{"compound": "δ′-dititanium nitride", "method": "r2SCAN meta-GGA", "temperature coefficient of resistivity at room temperature [% per K]": 0.42, "ρ(77 K) [μΩ·cm]": 3.9, "ρ_wire (8 nm, 300 K, best of three axes) [μΩ·cm]": 51, "electronic mean free path λ at room temperature weighted by contribution to the current [nm]": 5.3, "Drude lifetime τ_D at room temperature [fs]": 13, "electron thermal conductivity k_e at room temperature (WF law) [W/(m K)]": 19}
{"compound": "monoclinic InAl2P3 (indium aluminum phosphide)", "space_group": "Cc, No. 9", "method": "r2SCAN meta-GGA", "remark": "signs depend on the cell's orientation", "piezoelectric stress coefficient e11 [C/m2]": -0.03, "piezoelectric stress coefficient e12 [C/m2]": 0.02, "piezoelectric stress coefficient e13 [C/m2]": 0.01, "piezoelectric stress coefficient e15 [C/m2]": -0.01, "piezoelectric stress coefficient e24 [C/m2]": -0.02, "piezoelectric stress coefficient e26 [C/m2]": 0.03}
{"compound": "Ag2GaBS4", "space_group": "I-4", "system": "electrons", "method": "r2SCAN + SOC", "thermoelectric power at 900 K and a carrier density of 1e+18 cm⁻³ [μV K⁻¹]": -451, "thermoelectric power at 900 K and a carrier density of 1e+19 cm⁻³ [μV K⁻¹]": -258, "thermoelectric power at 900 K and a carrier density of 1e+20 cm⁻³ [μV K⁻¹]": -109}
{"compound": "tetragonal Cu2 Ge1 Mg1 Te4", "space_group": "I-42m, No. 121", "method": "r2SCAN+rVV10", "average phonon frequency of the Cu atoms [cm^-1]": 126, "average phonon frequency of the Mg atoms [cm^-1]": 225, "average phonon frequency of the Ge atoms [cm^-1]": 176, "average phonon frequency of the Te atoms [cm^-1]": 112}
{"compound": "monoclinic Pt1 S1 Se1", "space_group": "C2/m, No. 12", "method": "r2SCAN+rVV10", "vibrational free energy at 50 K [meV/atom]": 38, "vibrational free energy at 100 K [meV/atom]": 35, "vibrational free energy at 200 K [meV/atom]": 20, "vibrational free energy at 298 K [meV/atom]": -6, "vibrational free energy at 600 K [meV/atom]": -126, "vibrational free energy at 1000 K [meV/atom]": -344}
{"compound": "MnP-type nickel monosilicide", "method": "r2SCAN meta-GGA", "coefficient of thermal expansion (CTE) in the a direction at room temperature [×10⁻⁶ K⁻¹]": 18.6, "coefficient of linear thermal expansion (CLTE) parallel to b at room temperature [×10⁻⁶ K⁻¹]": -7.5, "c-axis CTE at room temperature [×10⁻⁶ K⁻¹]": 17.8, "experiment": "NiSi (Pnma): linear thermal expansion coefficient 12 10⁻⁶/K (approximate average for polycrystalline thin film)"}
{"compound": "hexagonal Cu6 Ge1 Nb1 S8", "space_group": "P6_3mc, No. 186", "system": "at 600 K", "method": "r2SCAN meta-GGA", "remark": "metallic, and in good metals electrons carry most of the heat; the lattice part leaves out scattering by electrons, so may be too high", "lattice thermal conductivity κ_L in the a direction [W/(m K)]": 2.4, "phonon thermal conductivity along b [W/(m K)]": 2.4, "κ_L,c [W/(m K)]": 1.8}
{"compound": "BaAu2SiTe4", "space_group": "I222", "system": "at 300 K", "method": "r2SCAN+rVV10", "phonon thermal conductivity in the a direction inside one 100 nm grain [W/(m K)]": 0.69, "lattice thermal conductivity along the b axis within a single 100 nm grain [W/(m K)]": 0.29, "single-grain lattice thermal conductivity κ_l (c axis, 100 nm grain) [W/(m K)]": 0.51}
{"compound": "orthorhombic Br3 Cd1 H4 N1", "space_group": "Pnma, No. 62", "method": "r2SCAN+rVV10", "remark": "has imaginary modes; without LO-TO splitting", "highest optical phonon frequency at Γ [cm^-1]": 3442}
{"compound": "trigonal B1 Br1 O3 Pb2", "space_group": "P321, No. 150", "method": "r2SCAN meta-GGA", "max. longitudinal piezo coefficient e [C/m2]": 0.04, "max. longitudinal piezo coefficient d [pC/N]": 1.4, "maximum shear piezoelectric response d_shear [pC/N]": 8.0, "hydrostatic piezoelectric strain coefficient (magnitude) [pC/N]": 0.0, "longitudinal piezoelectric g constant maximised over direction [mV m/N]": 14.3, "highest electromechanical coupling constant K² (thickness mode) [%]": 0.0}
{"compound": "cubic As4 Si3", "space_group": "P-43m, No. 215", "system": "hole carriers", "method": "r2SCAN + SOC", "remark": "The undoped crystal's own electrons and holes change the coefficient by 10 μV/K or more up to 10¹⁸ per cm³ at 600 K and up to 10¹⁹ at 900 K, and the second set's often at heavier doping and lower temperature too. Those values hang on the gap, and on giving electrons and holes the same relaxation time. r2SCAN usually makes a gap too narrow. HSE06 gives these bands a gap of 0.92 eV", "thermoelectric power at room temperature and a carrier density of 1e+18 cm⁻³ [μV K⁻¹]": 626, "thermoelectric power at room temperature and a carrier density of 1e+19 cm⁻³ [μV K⁻¹]": 428, "thermoelectric power at room temperature and a carrier density of 1e+20 cm⁻³ [μV K⁻¹]": 234, "thermoelectric power at room temperature and a carrier density of 1e+21 cm⁻³ [μV K⁻¹]": 71}
{"compound": "rhombohedral As1 Bi1 Se2 Te1", "space_group": "R3m, No. 160", "method": "r2SCAN+rVV10", "highest lattice vibrational frequency [cm^-1]": 214, "highest long-wavelength LO phonon frequency ω_LO [cm^-1]": 212, "arithmetic mean of the phonon frequencies [cm^-1]": 106, "θ_D (from mean phonon frequency) [K]": 203, "widest phononic band gap [cm^-1]": 0, "zero-point vibrational energy (ZPVE) [meV/atom]": 19.7}